Simulation summary

## tetragonal Ir2RhYB [P4/mmm]
DFT-r2SCAN results
real relative permittivity (n² − k²) at 633 nm: 8.7
imaginary part of the dielectric function at 633 nm: 24

## MgFe2PdO6 [R3]
DFT-HSE06 results
max. abs. magnetic moment per Fe atom (within atomic spheres): 3.97 Bohr magnetons
max. abs. magnetic moment per O atom (within atomic spheres): 0.17 Bohr magnetons